Calculated properties

Within DFT (PBEsol), Pd1 Rh1 (space group R-3m, #166) (superlattice period 1 + 1) is found to have an out-of-plane (c-axis) ρλ product of 3.743 10⁻¹⁶ Ω m².